Crystal; Symmetry; System; Method; Volume [Å³/atom]
perovskite SrTaNO2; -; -; PET-OMat-S (machine-learned potential); 13
InGaAsSb; Pmm2; +1.6% biaxial strain in the (100) plane; GGA-PBE; 31